Computed values

Compound	System	Method	Remark	Result
SiOCH model surface of methylated a-SiO2 (2.8 Si-CH3/nm², 1.4 OH/nm²)	H2O adsorbed on a full inhibitor layer of bis(dimethylamino)dimethylsilane (bound by SiMe2(NMe2)2 + H* → SiC4H12N* + C2H7N; 0.7 per nm²), cell footprint 1.45 nm², gas pressure set to 10 Pa	transition-state theory on HSE06-D3(BJ)//r2SCAN+rVV10	r2SCAN+rVV10 missed its lab check on layers' densities and losses; one patch of a glass that a learned potential made; the slab may have a lower form	log10 of the equilibrium fractional coverage by the intact molecule, ignoring reactions (250 °C) -8.0
bare amorphous InGaZnO4	Cl atom (in Cl2HSi; bonded to Si, and to Zn of the surface) of reacted SiHCl3 (split into Cl2HSi (on O and Zn) and Cl (on Ga)), coverage 0.86 per nm²	r2SCAN on r2SCAN+rVV10 geometries	one small patch, and a learned potential made the glass; other products may be lower	Bader charge of Cl (ground state) -0.72 e; Bader charge of Cl (with the core hole, counting its charge) 0.00 e; adsorbate's gain of Bader electrons with the core hole (which overstates the charge transfer) 0.19